Calculated properties

1. Re5RuAl7 (P4/nmm): DFT (PBEsol) product of bulk resistivity and electron mean free path 88.6 10⁻¹⁶ Ω m², product of bulk resistivity and mean free path along the most favourable axis 60.5 10⁻¹⁶ Ω m², net transport spin polarization along the majority-spin direction 0.00 %
2. orthorhombic ScTi5N3 (Pmn21): r2SCAN meta-GGA product of bulk resistivity and electron mean free path 19.4 10⁻¹⁶ Ω m², product of bulk resistivity and mean free path along the most favourable axis 14.5 10⁻¹⁶ Ω m², highest ρλ among the transport axes 24.5 10⁻¹⁶ Ω m², net transport spin polarization along the majority-spin direction 0.00 %
3. cubic Ba2HfTaO6 (Fm-3m): r2SCAN meta-GGA product of bulk resistivity and electron mean free path 21.7 10⁻¹⁶ Ω m², product of bulk resistivity and mean free path along the most favourable axis 21.7 10⁻¹⁶ Ω m², highest ρλ among the transport axes 21.7 10⁻¹⁶ Ω m², net transport spin polarization along the majority-spin direction 0.00 %
4. cubic PtGe2 (Fm-3m): r2SCAN meta-GGA product of bulk resistivity and electron mean free path 11.4 10⁻¹⁶ Ω m², product of bulk resistivity and mean free path along the most favourable axis 11.4 10⁻¹⁶ Ω m², highest ρλ among the transport axes 11.4 10⁻¹⁶ Ω m², net transport spin polarization along the majority-spin direction 0.00 %
5. CdSn4Te5 (I4/m): r²SCAN+rVV10 product of bulk resistivity and electron mean free path 128.9 10⁻¹⁶ Ω m², product of bulk resistivity and mean free path along the most favourable axis 123.2 10⁻¹⁶ Ω m², highest ρλ among the transport axes 142.0 10⁻¹⁶ Ω m², net transport spin polarization along the majority-spin direction 0.00 %
6. Ta3C2 (R-3c): r2SCAN meta-GGA product of bulk resistivity and electron mean free path 13.2 10⁻¹⁶ Ω m², product of bulk resistivity and mean free path along the most favourable axis 8.7 10⁻¹⁶ Ω m², highest ρλ among the transport axes 17.9 10⁻¹⁶ Ω m², net transport spin polarization along the majority-spin direction 0.00 %